Calculated properties

When the reaction O-ZnEt* → O-ZnH* + CH2=CH2 (β-hydride elimination; following O-H* + ZnEt2 → O-ZnEt* + C2H6; the grafted Zn is bonded to one O and one OH of the surface) on hydroxylated wurtzite ZnO(0001), with 5.6 bridging OH per nm² (1.08 nm² cell) is calculated with ωB97M-V//r²SCAN+rVV10 (remark: not checked against measurements; the polar slab has an unscreened field), the energy change of reaction, final state = separated products is 1.44 eV, the energy of reaction to the separated products, best of the sites examined is 1.18 eV, the energy change of reaction up to the adsorbed products is 1.05 eV and the desorption energy of the gas-phase product is 0.39 eV. When the aqueous Si(OH)F₂-OSi(OH)₃ + HF + H₃O⁺ reaction (Si–O cleavage, SiO₂ cluster model) (3 more waters included explicitly, 1 mol dm⁻³ etchant with its components already associated, proceeds associatively, not by the lowest path found) is calculated with PBE0-D3(BJ)/SMD//B3LYP-D4 (remark: this method missed its lab check), the Gibbs free energy barrier at 25 °C (largest rise from the reactants or any preceding minimum) is 48.4 kJ mol⁻¹. We ran harmonic transition-state theory on rev-vdW-DF2 on *SiClI₃ → *SiClI₂ + *I on the Co/Si-terminated CoSi(100) facet (remark: this method missed its lab check on barriers) and found that its log10 kb (s⁻¹ per site, unit coverages) at 300 °C is 6.6 and its base-10 logarithm of the reactive sticking coefficient at 300 °C is 0.0. When the gas-phase dissociation Ge(tBu)Cl3 → GeCl3 + tBu is calculated with r²SCAN-D4//ωB97X-D3(BJ) (remark: not checked against measurements), the bond strength (BDE, 0 K) is 2.77 eV.